First-principles data

At the SevenNet-0 (machine-learned potential) level, Cs2IBr (space group Fm-3m) (-0.8% biaxial strain in the (001) plane) shows a V/N of 47 Å3/atom.

According to MACE-MPA-0 (machine-learned potential), the calcium zinc oxide CaZnO2 (space group P3m1) (-3% (11-20) biaxial strain) has a V/N of 15 Å3/atom.